Calculated properties

Se_As (next to 2 Cu and 2 Ge) in As₃CuGe₂ (Cm, No. 8) (1 in 15) was studied in DFT-r2SCAN, where its N(E) within ~0.4 eV of E_F equals 0.173 states/eV per atom.
Within PET-MAD-S 1.6 (machine-learned potential), Va_Au⁰ (site 1 of 7) in Au₁₃Pd₃ (Amm2, No. 38) (32-atom cell, Pd-rich) is found to have an energy of formation of 0.68 eV.